With MACE-MPA-0 (machine-learned potential), we obtain for an isolated sheet of Cu₂SO (remark: doubtful: the cell and its end members may not have kept one structure) a mixing energy relative to isostructural CuO and CuS sheets of 142.4 meV/atom.